{"formula": "InAlP2", "sg": "P-4m2", "xc": "DFT (r2SCAN)", "frequency ω of the strongest infrared-active mode [1/cm]": 413, "integrated molar absorption coefficient of the strongest IR band [km/mol]": 841, "total infrared intensity [km/mol]": 1806, "highest LO frequency of the IR-active modes [1/cm]": 450}
{"formula": "Zr5Sn3P", "sg": "P63/mcm", "xc": "DFT (r2SCAN)", "average frequency weighted by the Zr partial VDOS [1/cm]": 160, "average frequency weighted by the Sn partial VDOS [1/cm]": 135, "average frequency weighted by the P partial VDOS [1/cm]": 298}
{"formula": "Sr3Bi2 (tristrontium dibismuthide)", "sg": "R-3", "xc": "r2SCAN+rVV10", "average self-force constant of Sr [N/m]": 53, "average self-force constant of Bi [N/m]": 64}
{"formula": "tetragonal potassium azide", "xc": "DFT (r2SCAN)", "K RMS displacement per axis at 0 K [Å]": 0.064, "N RMS displacement per axis at 0 K [Å]": 0.076}
{"formula": "Gd(SeO3)Cl", "sg": "Pnma", "case": "300 K", "xc": "DFT (r2SCAN)", "lattice thermal conductivity (κ_l) along [100] [W/m·K]": 0.93, "κ_lat (b axis) [W/m·K]": 2.9, "κ_L,c [W/m·K]": 1.6}
{"formula": "1T-platinum ditelluride", "xc": "DFT (r2SCAN)", "ħω_max [meV]": 22}
{"formula": "Gd3CdAlS7", "sg": "P63", "xc": "DFT (r2SCAN)", "remark": "without LO-TO splitting", "ω_max(Γ) [1/cm]": 461}
{"formula": "Ba2CdUO6", "sg": "Fm-3m", "case": "mobile holes (h⁺)", "xc": "r2SCAN with spin–orbit coupling", "S (600 K, doping 1e+18 cm⁻³) [μV K⁻¹]": 741, "S (600 K, doping 1e+19 cm⁻³) [μV K⁻¹]": 542, "S (600 K, doping 1e+20 cm⁻³) [μV K⁻¹]": 346, "S (600 K, doping 1e+21 cm⁻³) [μV K⁻¹]": 162}